## (100)-oriented monoclinic V<sub>5</sub>TaC<sub>4</sub> surface (#12), film 18.4 angstroms in thickness
r²SCAN+SOC results
vacuum work function: 4.39 eV

## (110)-oriented orthorhombic Cu<sub>5</sub>Ag surface (#38), film 6.7 angstroms in thickness
AM05 results
vacuum work function: 4.13 eV